Computed values

Compound & System & Functional & Remark & Length of the new Si-O bond in the product [Å] & Length of the new N-H bond in the product [Å] & Length of the new O-H bond in the product [Å] \\
\hline
NH2-terminated α-cristobalite SiO2(101) at 4.9 NH2 nm⁻² & etch step (*O)3Si(OH) + H2O(g) → (*O)2Si(OH)2 + *OH (H2O breaking the Si-O back bond, with a neighbouring group of the surface as the proton's relay), lateral cell size: 1.63 nm² & r²SCAN+rVV10 & the surface is metastable, as it has a lower form & 1.63 & 1.01 & 0.97 \\